Computed values

Task: estimate the PET-MAD-S 1.6 (machine-learned potential) result for tetragonal KGaF₄ in I-4m2 (remark: without LO-TO splitting).
Answer: highest Γ-point phonon frequency 626 cm-1

Task: estimate the GGA-PBEsol result for tetragonal Mo₃MnAl₂ in P4mm (remark: without LO-TO splitting).
Answer: highest Γ-point phonon frequency 355 cm-1

Q: What does SevenNet-l3i5 (machine-learned potential) give for orthorhombic TaVN₂ in Imm2 (remark: without LO-TO splitting)?
A: The highest Γ-point phonon frequency is 531 cm-1.

Q: What does SevenNet-l3i5 (machine-learned potential) give for hexagonal ordered Mg₀.₅Zn₀.₅Se in P6₃mc (remark: without LO-TO splitting)?
A: The highest Γ-point phonon frequency is 307 cm-1.

Q: What does GGA-PBEsol give for orthorhombic Cs₃BrI₂ in Cmmm (remark: without LO-TO splitting)?
A: The highest Γ-point phonon frequency is 73 cm-1.

Task: estimate the MACE-MPA-0 (machine-learned potential) result for Fe2Co2PtNi in Amm2 (remark: without LO-TO splitting).
Answer: highest Γ-point phonon frequency 233 cm-1

Q: What does rigid-ion Morse (force field) give for ScZnAlO4 in R3m (remark: without LO-TO splitting)?
A: The highest Γ-point phonon frequency is 795 cm-1.

Q: What does GGA-PBE give for trigonal Sc₂VN₃ in P-3m1 (remark: without LO-TO splitting)?
A: The highest Γ-point phonon frequency is 614 cm-1.

Task: estimate the GGA-PBEsol result for orthorhombic MgCd₂Zn₂Te₅ in Imm2 (remark: without LO-TO splitting).
Answer: highest Γ-point phonon frequency 283 cm-1

Q: What does GGA-PBEsol give for tetragonal ordered Sc₀.₈Al₀.₂N in I4/mmm (remark: without LO-TO splitting)?
A: The highest Γ-point phonon frequency is 747 cm-1.

Task: estimate the MACE-MPA-0+D3(BJ) (machine-learned potential) result for orthorhombic HfGeO₄ in Cmmm (remark: without LO-TO splitting).
Answer: highest Γ-point phonon frequency 781 cm-1

Q: What does GGA-PBEsol give for trigonal TiCuAl₃ in P3m1 (remark: without LO-TO splitting)?
A: The highest Γ-point phonon frequency is 367 cm-1.

Q: What does GGA-PBE give for BaSrCuO3 in C2/m (remark: without LO-TO splitting)?
A: The highest Γ-point phonon frequency is 483 cm-1.

Q: What does PBE+D3(BJ) give for In2SeS in P-3m1 (remark: without LO-TO splitting)?
A: The highest Γ-point phonon frequency is 275 cm-1.

Task: estimate the PET-OMAD-S+D3(BJ) (machine-learned potential) result for orthorhombic CdHgZnS₃ in Imm2 (remark: without LO-TO splitting).
Answer: highest Γ-point phonon frequency 308 cm-1

Q: What does PET-OMat-S (machine-learned potential) give for orthorhombic AgCu₂Sn in Ama2 (remark: without LO-TO splitting)?
A: The highest Γ-point phonon frequency is 186 cm-1.

Q: What does MACE-MPA-0 (machine-learned potential) give for monoclinic InGa₅P₆ in Cm (remark: without LO-TO splitting)?
A: The highest Γ-point phonon frequency is 360 cm-1.

Q: What does PET-MAD-S 1.6 (machine-learned potential) give for orthorhombic ordered Hf₀.₅Ti₁.₅N in Amm2 (remark: without LO-TO splitting)?
A: The highest Γ-point phonon frequency is 612 cm-1.

Task: estimate the GGA-PBEsol result for tetragonal BaSrHf₂O₆ in I-42m (remark: without LO-TO splitting).
Answer: highest Γ-point phonon frequency 802 cm-1

Q: What does MACE-MPA-0 (machine-learned potential) give for monoclinic ordered Sn₀.₅Si₀.₅O₂ in C2 (remark: without LO-TO splitting)?
A: The highest Γ-point phonon frequency is 1079 cm-1.

Task: estimate the GGA-PBEsol result for InCu3O2 in P2 (remark: without LO-TO splitting).
Answer: highest Γ-point phonon frequency 658 cm-1

Q: What does GGA-PBE give for tetragonal Sr₂HfZrO₆ in I4/m (remark: without LO-TO splitting)?
A: The highest Γ-point phonon frequency is 785 cm-1.

Task: estimate the PET-OMat-S (machine-learned potential) result for tetragonal Ti₂SnN₃Br in P4/mmm (remark: without LO-TO splitting).
Answer: highest Γ-point phonon frequency 497 cm-1

Q: What does GGA-PBE give for HfTa2Mo2C5 in C2/m (remark: without LO-TO splitting)?
A: The highest Γ-point phonon frequency is 688 cm-1.

Q: What does PET-MAD-S 1.6 (machine-learned potential) give for orthorhombic ordered Ta₀.₅Nb₀.₅P in Imm2 (remark: without LO-TO splitting)?
A: The highest Γ-point phonon frequency is 366 cm-1.

Task: estimate the PET-MAD-S 1.6+D3(BJ) (machine-learned potential) result for rhombohedral ordered AlAs₀.₇₅Sb₀.₂₅ in R3m (remark: without LO-TO splitting).
Answer: highest Γ-point phonon frequency 381 cm-1

Q: What does PET-OMAD-S (machine-learned potential) give for YNbSi4 in Amm2 (remark: without LO-TO splitting)?
A: The highest Γ-point phonon frequency is 445 cm-1.

Q: What does GGA-PBEsol give for orthorhombic Zr₂PtNi in Amm2 (remark: without LO-TO splitting)?
A: The highest Γ-point phonon frequency is 198 cm-1.

Q: What does PET-OMat-S (machine-learned potential) give for trigonal NbVN₂ in P3m1 (remark: without LO-TO splitting)?
A: The highest Γ-point phonon frequency is 571 cm-1.

Task: estimate the SevenNet-0 (machine-learned potential) result for orthorhombic Hf₃C₂N in Immm (remark: without LO-TO splitting).
Answer: highest Γ-point phonon frequency 568 cm-1

Task: estimate the GGA-PBE result for orthorhombic InGa₂Sb₃ in Imm2 (remark: without LO-TO splitting).
Answer: highest Γ-point phonon frequency 203 cm-1

Task: estimate the PET-OMAD-S (machine-learned potential) result for tetragonal Pb₃Sn₂SeTe₄ in I4mm (remark: without LO-TO splitting).
Answer: highest Γ-point phonon frequency 113 cm-1